First-principles data

* Ir(C2H4)2(acac) adsorbed on Ir(111) precovered with 2.5 acac per nm², 1.61 nm² cell, acac: acetylacetonate: rev-vdW-DF2 max. Ir-C bond length (adsorbate) 2.12 Å, largest C-C bond length inside the adsorbate 1.51 Å, adsorbate Ir–O bond length 2.05 Å, max. C-O bond length (adsorbate) 1.29 Å